Simulation summary

## YZnIn5 [P4/mmm]
GGA-PBEsol results
DOS within ~0.2 eV of E_F: 0.404 states/eV per atom

## AgCuAl2O4 [P-6m2]
M06-SX results
calculated bandgap energy: 2.9 eV

## tetragonal RbF₂ [I4/mmm, No. 139], +2% uniaxial strain along [100]
HSE results
lowest zone-centre optic mode frequency (negative when imaginary): -34.02 1/cm

## BaTa2O6 [P4/mmm]
rev-vdW-DF2 results
remark: doubtful: it includes the strain energy of another functional's geometry
ΔE_f: -3.2 eV/atom

## tetragonal HgTiHf [P4/nmm, No. 129]
GGA-PBEsol results
DOS within ~0.2 eV of E_F: 1.071 states/eV per atom
polycrystalline shear modulus in the Voigt-Reuss-Hill approximation: 33.46 GPa
E_VRH: 91.43 GPa
c11: 136.2 GPa
c12: 112.3 GPa
c13: 99.31 GPa

## CaYRh4 [F-43m]
PET-OMAD-S (machine-learned potential) results
Poisson's ratio (Voigt–Reuss–Hill average): 0.314
v_L (polycrystal): 5.214 km/s
v_t (polycrystal): 2.717 km/s
θ_D from elastic constants: 351.0 K

## rhombohedral MnCd₃Se₄ [R3m, No. 160]
r2SCAN+rVV10 results
remark: not the ground state
net magnetic moment μ: 0.6 μ_B/atom

## TiSe2Br2 [C2/m]
r2SCAN+D3(BJ) results
remark: without LO-TO splitting
ω_max(Γ): 347 1/cm

## orthorhombic ZnMgGeO₄ [Imma, No. 74]
WC results
V/N: 10 A^3/atom

## tetragonal RuIrW₂ [P4/mmm, No. 123]
r²SCAN results
calculated bandgap energy: 0.0 eV

## orthorhombic ordered Ge₀.₁₂₅Si₀.₈₇₅ [Cmm2, No. 35]
r²SCAN results
B_0: 86 GPa

## trigonal Mg₅SrP₄ [P3̄m1, No. 164]
WC results
calculated lowest direct band-gap energy E_dir: 1.815 eV

## orthorhombic Sn₂Au₂CuAg₃ [Amm2, No. 38]
DFT-LDA results
remark: doubtful: it includes the strain energy of another functional's geometry
ΔE_f: 0.0 eV/atom

## tetragonal GaMn₂AgTe₄ [I4̄2m, No. 121]
MS0 results
net magnetic moment μ: 0.0 μ_B/atom

## Sc3VO4Cl4 [Fmm2]
rev-vdW-DF2+U results
calculated bandgap energy: 2.6 eV

## hcp Al [P63/mmc]
PET-OMAD-S (machine-learned potential) results
lowest zone-centre optic mode frequency (negative when imaginary): 145.4 1/cm

## trigonal zinc diphosphide (ZnP₂) [P3̄m1, No. 164]
r2SCAN+rVV10 results
DOS within ~0.2 eV of E_F: 0.270 states/eV per atom
average band velocity magnitude at E_F: 9.642 10⁵ m/s

## trigonal Ga₆N₂PAs₃ [P3m1, No. 156]
SOGGA11-X results
calculated lowest direct band-gap energy E_dir: 1.018 eV

## tetragonal AuB [P4/nmm, No. 129]
TM results
V/N: 12 A^3/atom

## K3RbBeP2 [R3m]
DFT-LDA results
energy of mixing ΔE_mix (reference states: Rb₄BeP₂ and K₄BeP₂, both in space group R3̄m): 5.737 meV/atom

## tetragonal IrCoNbSi₂ [I4̄m2, No. 119]
PET-OMat-S (machine-learned potential) results
c44: 55.98 GPa
Poisson's ratio (Voigt–Reuss–Hill average): 0.333
v_L (polycrystal): 5.685 km/s
v_t (polycrystal): 2.842 km/s
θ_D from elastic constants: 392.6 K

## tetragonal ZnAuAg₂Ba [I4mm, No. 107]
GGA-PBEsol results
lowest zone-centre optic mode frequency (negative when imaginary): 56.29 1/cm

## tetragonal scandium niobate (ScNbO₄) [I4₁/a, No. 88]
SevenNet-l3i5 (machine-learned potential) results
ΔE_f: -3.0 eV/atom

## orthorhombic BiOsSb [Pmn2₁, No. 31]
PET-OMat-S+D3(BJ) (machine-learned potential) results
V/N: 23 A^3/atom